Calculations on cubic perovskite BaSiO₃ with LDA yield an average electron effective mass of 0.27 m_e. With GGA-PBEsol, we obtain for ordered Sr₀.₅Ca₀.₅MoO₄ [No. 82] an average electron effective mass of 2.65 m_e.